Computed values

hydroxylated α-cristobalite SiO2(101) (single silanols, 4.9 OH/nm²), band of the Si-O stretch of OH bonded to Si (mixed with the motion of the slab's own bonds; 3 modes per cell) at the reacting site after the step O-HfCl3* + O → O-HfOCl2* + Cl (earlier: HfCl4 binds at O-H and loses Cl as HCl), cell covering 1.6 square nanometres; r2SCAN+rVV10 (remark: such values missed their lab check in r2SCAN+rVV10; the product may have lower forms); harmonic wavenumber (intensity-weighted mean) 984 cm-1; harmonic wavenumber with D in place of H 955 cm-1